Within r²SCAN, F6 Fe1 K1 Rb2 (No. 225) is found to have a largest local magnetic moment (spin contribution) of 4.290 Bohr magnetons.
Within DFT-LDA, Al2 Ga1 Ni9 (No. 123) (uniaxial strain ε = +3% along [100]) is found to have a largest local magnetic moment (spin contribution) of 0.115 Bohr magnetons, a total energy per atom referenced to zero strain of 3.950 meV atom⁻¹ and a σ_uniaxial (tensile > 0) of 4.185 GPa.